Calculated properties

Calculations on a surface Ru atom (bonded to 6 Al and 4 Ru, and to O of the adsorbate; level with the adsorbate-free surface's top heavy atom; one of 2 alike) beside adsorbed atomic O on bare, unpassivated (110) RuAl (coverage 1.00 per nm²) with r²SCAN+rVV10 yield a minimum Ru–Al bond length of 2.54 Å, a max. Ru-Al bond distance of 2.76 Å, a shortest Ru-Ru bond distance of 2.92 Å, a largest bonded Ru–Ru distance of 3.01 Å and a Ru–O(ads) bond length of 2.01 Å.